DFT results

compound & space group & system & theory & result \\
\hline
Sb$_2$SeS$_2$ & Pnma & - & TASK & computed energy difference ΔE$_g$ between the smallest direct and fundamental band gaps in TASK 0.07 eV \\
Cs4BaSr3As4O12 & P3 & - & HSE06 & lattice contribution to the a-axis thermal conductivity at 300 K (HSE06 + BTE) 0.99 W/(m·K); lattice thermal conductivity along the b axis at 300 K from the Boltzmann transport equation with HSE06 0.99 W/(m·K); c-axis lattice thermal conductivity at 300 K from the Boltzmann transport equation with HSE06 0.34 W/(m·K); phonon mean-free-path at a normalised accumulated thermal conductivity of 0.5 at 300 K (Peierls–Boltzmann equation, HSE06) 15.0 nm; κ$_L$,avg (300 K, isotopically pure, BTE, HSE06) 0.77 W/(m·K); four-phonon scattering fraction for heat-carrying phonons at 300 K (BTE, HSE06) 13.1 % \\
strontium copper tellurate & I4/m, No. 87 & - & r²SCAN+U & magnetic moment per atom 0.00 μ_B/atom \\
ordered Ge$_{0.5}$Si$_{0.5}$As & Cm & - & r2SCAN & static dielectric constant ε$_0$ 10.2 \\
GeAs$_2$Se$_4$ & R$\bar{3}$m & - & r²SCAN+rVV10 & G-modulus 29 GPa; Young modulus 72 GPa \\
K$_2$SnSi$_3$O$_9$·H$_2$O & P2$_1$2$_1$2$_1$ & - & HSE06 & computed E$_g$ (direct) 6.05 eV \\
Cu$_2$BeSiSe$_4$ & I$\bar{4}$ & - & HSE06 & computed E$_g$ (direct) 2.37 eV \\
HgP$_2$ & P6$_3$/mmc & - & r2SCAN & computed Kane energy E$_P$ of the lowest direct interband transition 1.67 eV; computed energy of the absorption threshold above the fundamental gap 0.23 eV \\
PrBi$_2$ & P2$_1$/c & - & r²SCAN+rVV10 & D$_{calc}$ 9.63 g cm⁻³; energy relative to competing phases 22 meV per atom; total DOS at the Fermi energy 0.22 per eV per atom \\
ZnTl$_2$SiP$_4$ & I$\bar{4}$2m & - & r2SCAN & enthalpy of formation -0.09 eV per atom \\
LaAsO4 & I41/amd & temperature: 300 & r2SCAN & lattice thermal conductivity along the most conductive direction at 300 K (BTE, r2SCAN) 11.71 W/(m·K); r2SCAN-BTE orientationally averaged lattice thermal conductivity at 300 K in the isotopically pure limit 9.22 W/(m·K); four-phonon scattering fraction for heat-carrying modes at 300 K from the Boltzmann transport equation with r2SCAN 6.3 %; phonon mean free path at 50% cumulative lattice thermal conductivity at 300 K (BTE, r2SCAN) 33.5 nm; a-axis lattice thermal conductivity at 300 K (r2SCAN, phonon BTE) 7.95 W/(m·K); phonon thermal conductivity along b at 300 K from r²SCAN Boltzmann transport calculations 7.95 W/(m·K) \\
YInN2 & P3m1 & (11-20) surface & r2SCAN & specific surface energy 1.46 J/m² \\
MoO(SO$_4$) & P4/n & temperature: 300 & HSE06 & four-phonon scattering fraction for heat-carrying phonons at 300 K (BTE, HSE06) 16.9 %; phonon mean-free-path at a normalised accumulated thermal conductivity of 0.5 at 300 K (Peierls–Boltzmann equation, HSE06) 59.2 nm \\
ordered GaSe$_{0.5}$S$_{0.5}$ & P6$_3$mc & - & r²SCAN+rVV10 & D$_{calc}$ 4.51 g cm⁻³; energy relative to competing phases 11 meV per atom; energy of cohesion 3.67 eV per atom \\
ordered Hf$_{0.5}$Zr$_{0.5}$C & R$\bar{3}$m & - & r2SCAN & D$_{calc}$ 9.54 g cm⁻³; energy relative to competing phases 2 meV per atom; energy of cohesion 7.86 eV per atom; total DOS at the Fermi energy 0.12 per eV per atom \\
PtTe$_4$ & R$\bar{3}$m & - & r²SCAN+rVV10 & average volume per atom 26.8 Å³ per atom \\
Cs2CaCdF6 & Fm-3m & - & r2SCAN & magnetic moment per atom 0.00 μ_B/atom \\
Si$_6$As$_8$Se$_3$ & P31m & - & r²SCAN+D4 & D$_{calc}$ 4.05 g cm⁻³; energy relative to competing phases 49 meV per atom \\
NaLiTlSb & P4/nmm & - & r2SCAN & computed VBM–CBM gap 0.78 eV \\
Zr$_4$Pt$_2$N & Fd$\bar{3}$m & - & r2SCAN & enthalpy of formation -1.31 eV per atom \\
Tl$_2$Hg$_4$AlBr$_3$Cl$_6$ & P1 & - & HSEsol & computed VBM–CBM gap 3.78 eV \\
MnB$_4$ & Pnnm & - & r²SCAN, from the optical spectrum & intraband plasma frequency 2.49 eV \\
Sr$_6$BiS$_2$ClF$_{10}$ & I4mm & - & HSE06 & computed E$_g$ (direct) 1.34 eV \\
NaAuS(100) surface & Ccc2 & - & PBEsol & specific surface energy 0.27 J/m² \\
W3B2C2 & P63/mmc & - & r2SCAN & average volume per atom 10.0 Å³ per atom \\
Nb$_3$V$_3$O$_8$ & P2$_1$ & - & r²SCAN+U & G-modulus 114 GPa; Young modulus 280 GPa \\
Pt$_2$InTe$_3$ & P$\bar{3}$m1 & - & r²SCAN+rVV10 & G-modulus 29 GPa; Young modulus 74 GPa \\
Ca$_5$Sm$_2$Rh & R$\bar{3}$m & nonmagnetic calculation & r2SCAN & average volume per atom 38.7 Å³ per atom \\
Nb$_9$Bi(001) surface & P4/mmm & - & r2SCAN & WF 4.54 eV \\
Ni2Pd3 & P-1 & - & r2SCAN & largest atom-resolved magnetic moment 1.07 μB; μ$_{0M}$ 0.49 T; magnitude of the spin polarisation P at the Fermi energy 66 %; min(E$_{non}$-FM) − E$_{FM}$ 51 meV per magnetic atom \\
Ti$_4$Be$_5$Si$_3$ & P2/m & - & PBEsol & ρ(300 K) 20.4 μΩ·cm \\
Ag$_2$HgSiTe$_2$Se$_2$ & C2 & - & r2SCAN & ion-clamped dielectric constant 9.89 \\